Simulation summary

DFT-PBEsol run on BiO₆SbY₂ in R3 finished: calculated bandgap energy = 2.88 eV
WC run on CrPt in Pmma, -3% biaxial strain in the (001) plane finished: D(E) averaged from about 0.4 eV below to about 0.4 eV above E_F = 0.925 states/eV per atom, max. atomic spin moment m_s = 1.835 μB [experiment: unstrained CrPt (CuAu (L1_0) type, P4/mmm): ordered moment 2.24 μB (for Cr, 298 K, neutron diffraction)]
DFT-r2SCAN run on Co₄Ti₅W in P4/mmm, pressure: 2.5 GPa finished: D(E) averaged from about 0.2 eV below to about 0.2 eV above E_F = 0.966 states/eV per atom
MACE-MPA-0 (machine-learned potential) run on W3Cr3C2N4 in P3m1 finished: average volume per atom = 9.2 Å³/atom
r2SCAN+SOC run on Ag₆Mg₅Pb in Immm finished: formation energy from the elements = -0.14 eV/atom
r2SCAN+rVV10 run on MoS₄Se₂W₂ in P6̄m2 finished: formation energy from the elements = -0.88 eV/atom
DFT (LDA) run on NbNi₇ in Fm3̄m finished: D(E) averaged from about 0.2 eV below to about 0.2 eV above E_F = 1.311 states/eV per atom, max. atomic spin moment m_s = 0.000 μB
DFT-PBEsol run on Co₃Ni in P6₃/mmc, uniaxial strain ε = -1.6% along [11̄00] finished: magnetic moment = 1.36 μB/atom